First-principles data

N2 adsorbed on OH-terminated amorphous HfO2 (6.7 OH nm⁻²), undissociated, 0.84 molecules/nm²
functional: ωB97M-V//r2SCAN+rVV10
remark: not checked against measurements; one small patch, and a learned potential made the glass
ΔE_ads (negative means binding): -0.31 eV

GaEt3 adsorbed on β-Si3N4(0001) with 6.0 F and 6.0 NH per nm², coverage 0.67 per nm², intact
functional: RPBE-D3//r2SCAN+rVV10
remark: not checked against measurements
ΔE_ads (negative means binding): -0.62 eV

I2/NiSi(111) with mixed Ni/Si termination
functional: RPBE//rev-vdW-DF2
remark: the same calculation in rev-vdW-DF2 missed its lab check; some starts fell apart, so it may be short-lived
binding energy to the surface (negative if bound): -0.50 eV
formation energy w.r.t. HI(g) + H2(g): -0.43 eV

Hf(NEtMe)4 adsorbed on Si0.5Ge0.5(100)-(2×1), with one H on each dimer atom, undissociated, 0.41 molecules/nm²
functional: rev-vdW-DF2//r2SCAN+rVV10
remark: not checked against measurements; one random arrangement of the alloy
ΔE_ads (negative means binding): -0.68 eV

CH3CH2CH2CH3 adsorbed on Ru(10-15)
functional: optB88-vdW//rev-vdW-DF2
remark: the same calculation in rev-vdW-DF2 missed its lab check
binding energy to the surface (negative if bound): -0.81 eV
formation energy w.r.t. CH4(g) + H2(g): 1.15 eV

atomic chlorine adsorbed on rhodium (111) with silicon preadsorbed at 15.9 atoms/nm², surface cell area 1.01 nm²
functional: rev-vdW-DF2
remark: this method missed its lab check on clean surfaces
binding energy to the surface (negative if bound): -2.83 eV
adsorption energy relative to that on the clean surface (positive = destabilized): 0.77 eV

HexSH adsorbed on amorphous SiO2 with 2.1 OSiMe3 and 2.1 OH per nm², coverage 0.69 per nm², intact
functional: r2SCAN+rVV10
remark: not checked against measurements; one small patch, and a learned potential made the glass; the surface is metastable, as it has a lower form
ΔE_ads (negative means binding): -0.70 eV

Cr(CO)6 on the 0.25 ML fcc-O (2×2) precovered Ir(111) surface, undissociated, 0.98 molecules/nm²
functional: rev-vdW-DF2
remark: not checked against measurements; at best metastable, as a reacted form is lower in r2SCAN+rVV10
ΔE_ads (negative means binding): -0.51 eV

H2S adsorbed on hydroxylated MgO(111), with 13.1 bridging OH per nm², undissociated, 1.09 molecules/nm²
functional: HSE06-D3//r2SCAN+rVV10
remark: not checked against measurements
ΔE_ads (negative means binding): -0.41 eV

SiMeCl3 adsorbed on bare anatase TiO2(101), undissociated, 0.86 molecules/nm²
functional: r2SCAN+rVV10
remark: not checked against measurements; at best metastable, as a reacted form is lower in r2SCAN+rVV10
ΔE_ads (negative means binding): -0.81 eV

SiMe3(NHSiMe3) adsorbed on Si(100)-(2×1), with one OH and one H on each dimer, and every OH on the same side of the row, undissociated, 0.85 molecules/nm²
functional: r2SCAN+rVV10 in VASP
remark: not checked against measurements
ΔE_ads (negative means binding): -0.89 eV

H2 adsorbed on the clean NiAl(110) surface, undissociated, 1.08 molecules/nm²
functional: RPBE
remark: the same calculation in r2SCAN+rVV10 missed its lab check
ΔE_ads (negative means binding): 0.21 eV

O3 adsorbed on hydroxylated hexagonal La2O3(0001) with 10.0 OH per nm², undissociated, 0.83 molecules/nm²
functional: HSE06-D3//r2SCAN+rVV10
remark: not checked against measurements; one of several forms of this termination; the surface is metastable, as it has a lower form
ΔE_ads (negative means binding): -1.23 eV

Si2H6 adsorbed on Si-terminated C54-TiSi2(111) precovered with 8.8 Br per nm², 1.36 nm² cell
functional: RPBE//rev-vdW-DF2
remark: the same calculation in rev-vdW-DF2 missed its lab check on clean surfaces; the surface itself rearranges; the layer has a lower arrangement that the search missed; may include a further rebuilding of the surface; the layer is metastable
binding energy to the surface (negative if bound): 0.16 eV

CH3CH2CH3 on the (321) surface of molybdenum
functional: optB88-vdW//rev-vdW-DF2
remark: the same calculation in rev-vdW-DF2 missed its lab check
binding energy to the surface (negative if bound): -0.54 eV
formation energy w.r.t. CH4(g) + H2(g): 0.79 eV

AlCpI2 adsorbed on Al-terminated γ-TiAl(110)
functional: optB88-vdW//rev-vdW-DF2
remark: the same calculation in rev-vdW-DF2 missed its lab check; some starts fell apart, so it may be short-lived
binding energy to the surface (negative if bound): -1.94 eV
formation energy ΔE_f with respect to solid aluminum and gaseous CH4, HI and H2: 1.74 eV

CF3COOH bound to hydroxylated α-Al2O3(0001), areal density of bridging OH 15.3/nm², undissociated, 0.73 molecules/nm²
functional: RPBE-D3//r2SCAN+rVV10
remark: not checked against measurements; partly dissociated, with a bond stretched by over 18%
ΔE_ads (negative means binding): -1.07 eV

SiH4 adsorbed on diamond(100)-(2×1), with one H on each dimer atom, coverage 0.99 per nm², intact
functional: RPA+rSE@PBEsol//r2SCAN+rVV10
remark: not checked against measurements
ΔE_ads (negative means binding): -0.16 eV

HexSH adsorbed on bare RuO2(110), undissociated, 0.85 molecules/nm²
functional: vdW-DF2
remark: the same calculation in r2SCAN+rVV10 missed its lab check; at best metastable, as a reacted form is lower in r2SCAN+rVV10
ΔE_ads (negative means binding): -1.94 eV

adsorbed TaF5 on the hydroxylated (-111) surface of monoclinic ZrO2, with 4.5 bridging OH groups per nm², undissociated, 0.75 molecules/nm²
functional: rev-vdW-DF2//r2SCAN+rVV10
remark: not checked against measurements; counts from the monomer, though the vapour can be largely dimers; a bond of the surface opens
ΔE_ads (negative means binding): -3.11 eV

BCl3 adsorbed on the clean AlN(10-10) surface, undissociated, 1.08 molecules/nm²
functional: HSE06-D3//r2SCAN+rVV10
remark: not checked against measurements; at best metastable, as a reacted form is lower in r2SCAN+rVV10
ΔE_ads (negative means binding): -0.90 eV

surface fragment Al(Me-amd)(CH3)2 on the Al/Ir-terminated (110) face of IrAl, Me-amd: N,N'-dimethylacetamidinate
functional: RPBE//rev-vdW-DF2
remark: the same calculation in rev-vdW-DF2 missed its lab check
binding energy to the surface (negative if bound): -0.16 eV
formation energy ΔE_f with respect to solid aluminum and gaseous CH4, NH3 and H2: 5.48 eV

EtSH adsorbed on Co(0001), with a full layer of H in fcc hollows, undissociated, 1.19 molecules/nm²
functional: r2SCAN+rVV10
remark: not checked against measurements
ΔE_ads (negative means binding): -0.38 eV